Computed values

## the gas-phase abstraction Sc(MeCp)3 + OH → Sc(cyclo[C(CH2)CHCHCHCH])(MeCp)2 + H2O
ωB97X-D3(BJ) results
ΔS<sub>r</sub>(T = 298 K, P = 1 bar): 6.4 J/(mol K)
zero-point energy correction to the reaction enthalpy: -0.3 kJ mol⁻¹

## gas-phase protolysis Ru(acac)2(CO)2 + HI → Ru(acac)I(CO)2 + Hacac, Hacac: acetylacetone (enol), acac: acetylacetonate
ωB97X-D3(BJ) results
ΔS<sub>r</sub>(T = 298 K, P = 1 bar): 49.6 J/(mol K)
zero-point energy correction to the reaction enthalpy: 11.6 kJ mol⁻¹